* T2-MgAl2C2, Be_Al: the study of a defect (r2SCAN, against HSE06's band edges) defect formation energy at mid-gap under the most favorable growth conditions 0.48 eV
* Tm3YS6 in R3, Ca_Tm: the study of a defect (r2SCAN, against HSE06's band edges) defect formation energy at mid-gap under the most favorable growth conditions 0.16 eV
* AlPaCl8 in I-4, S_Cl: the study of a defect (r2SCAN+rVV10, against HSE06's band edges) defect formation energy at mid-gap under the most favorable growth conditions 1.27 eV, E_peak of the acceptor emission 1.53 eV
* Cs4Rb2MgV2O8Te in P-3m1, N on O's site: the study of a defect (r2SCAN, against HSE06's band edges, with one trapped carrier's self-interaction removed) defect formation energy at mid-gap under the most favorable growth conditions 1.38 eV
* Mg2CdZnS4 in Pmn2_1, P_S: the study of a defect (r2SCAN, against HSE06's band edges) defect formation energy at mid-gap under the most favorable growth conditions 1.57 eV
* In2AlAs3 in Cmc2_1, H_i: the study of a defect (r2SCAN+rVV10, against HSE06's band edges) defect formation energy at mid-gap under the most favorable growth conditions 1.81 eV
* CuAlTe2 in Pmc2_1, H_i: the study of a defect (r2SCAN, against HSE06's band edges) defect formation energy at mid-gap under the most favorable growth conditions 1.41 eV
* RhSnCl5 in P2_1/c, In_Sn: the study of a defect (r2SCAN+rVV10, against HSE06's band edges) defect formation energy at mid-gap under the most favorable growth conditions 1.33 eV
* K3Ca12Bi4Se3I3Br6 in Pm-3n, Na on Ca's site: the study of a defect (r2SCAN, against HSE06's band edges, with one trapped carrier's self-interaction removed) defect formation energy at mid-gap under the most favorable growth conditions 0.34 eV
* Be4PoTe3 in I-42m, H_i: the study of a defect (r2SCAN+rVV10, against HSE06's band edges) defect formation energy at mid-gap under the most favorable growth conditions 1.68 eV
* Be2GaSi2N5 in C222_1, Na_i: the study of a defect (r2SCAN, against HSE06's band edges) defect formation energy at mid-gap under the most favorable growth conditions 4.53 eV, Na_i formation energy (EF at midgap, elemental Na reference) 4.39 eV
* HgBe2Te3 in Cc, H_i: the study of a defect (r2SCAN+rVV10, against HSE06's band edges) defect formation energy at mid-gap under the most favorable growth conditions 1.74 eV
* Rb3Nd3SeS5 in P63, P on S's site: the study of a defect (r2SCAN, against HSE06's band edges) defect formation energy at mid-gap under the most favorable growth conditions 1.33 eV
* Sr4GeTe2 in I-42d, V_Te: the study of a defect (r2SCAN+rVV10, against HSE06's band edges) defect formation energy at mid-gap under the most favorable growth conditions 0.33 eV
* GaAlTe2 in Cm, Si_Te: the study of a defect (r2SCAN+rVV10, against HSE06's band edges) defect formation energy at mid-gap under the most favorable growth conditions 1.36 eV
* BeGaAlO4 in Pnma, F_i: the study of a defect (r2SCAN, against HSE06's band edges) defect formation energy at mid-gap under the most favorable growth conditions 4.32 eV, F_i formation energy (EF at midgap, elemental F reference) 1.41 eV
* Zr2SnO6 in P4_2/mnm, Sc_Zr: the study of a defect (r2SCAN, against HSE06's band edges, with one trapped carrier's self-interaction removed) defect formation energy at mid-gap under the most favorable growth conditions 0.12 eV
* Sr4Ti4Ge5O22 in P2_1/c, vanadium dopant on a germanium site: the study of a defect (r2SCAN, against HSE06's band edges, with one trapped carrier's self-interaction removed) defect formation energy at mid-gap under the most favorable growth conditions -1.11 eV
* AlTiAsO6 in P4_2nm, F_i: the study of a defect (r2SCAN, against HSE06's band edges) defect formation energy at mid-gap under the most favorable growth conditions 4.33 eV, F_i formation energy (EF at midgap, elemental F reference) 1.47 eV
* LiMgCdAlS4 in Pc, P_S: the study of a defect (r2SCAN+rVV10, against HSE06's band edges) defect formation energy at mid-gap under the most favorable growth conditions 1.70 eV
* stannite Cu2HgGeS4, H_i: the study of a defect (r2SCAN, against HSE06's band edges) defect formation energy at mid-gap under the most favorable growth conditions 1.35 eV
* Ca6MgO7 in R-3, Cu_i: the study of a defect (r2SCAN, against HSE06's band edges) defect formation energy at mid-gap under the most favorable growth conditions 3.52 eV, Cu_i formation energy (EF at midgap, elemental Cu reference) 3.52 eV
* SrCuMgGaSe4 in I-4, As_Se: the study of a defect (r2SCAN, against HSE06's band edges) defect formation energy at mid-gap under the most favorable growth conditions 1.03 eV
* NaCuHgHfO4 in P-1, Ni_Cu: the study of a defect (r2SCAN, against HSE06's band edges) defect formation energy at mid-gap under the most favorable growth conditions 1.03 eV
* Ruddlesden-Popper Ba2SnO4, Cl_i: the study of a defect (r2SCAN, against HSE06's band edges, with one trapped carrier's self-interaction removed) defect formation energy at mid-gap under the most favorable growth conditions 4.32 eV
* MgZnO2 in I4_1/amd, Cu_Mg: the study of a defect (r2SCAN, against HSE06's band edges) defect formation energy at mid-gap under the most favorable growth conditions 0.66 eV
* TiGe2O6 in Pbcn, F_i: the study of a defect (r2SCAN, against HSE06's band edges) defect formation energy at mid-gap under the most favorable growth conditions 3.74 eV, F_i formation energy (EF at midgap, elemental F reference) 1.05 eV
* Cu3PS4 in I-42m, interstitial H: the study of a defect (r2SCAN, against HSE06's band edges) defect formation energy at mid-gap under the most favorable growth conditions 1.96 eV
* ZnBeSi2N4 in I-4, B on Si's site: the study of a defect (r2SCAN, against HSE06's band edges) defect formation energy at mid-gap under the most favorable growth conditions 2.10 eV
* CaBi2Ta2O9 in Cmc2_1, Cu_i: the study of a defect (r2SCAN, against HSE06's band edges) defect formation energy at mid-gap under the most favorable growth conditions 1.45 eV, Cu_i formation energy (EF at midgap, elemental Cu reference) 1.45 eV
* CdI2 in Ibam, Na_Cd: the study of a defect (r2SCAN+rVV10, against HSE06's band edges) defect formation energy at mid-gap under the most favorable growth conditions 1.02 eV
* chalcopyrite BeSiAs2 in I-42d, interstitial H: the study of a defect (r2SCAN+rVV10, against HSE06's band edges) defect formation energy at mid-gap under the most favorable growth conditions 2.18 eV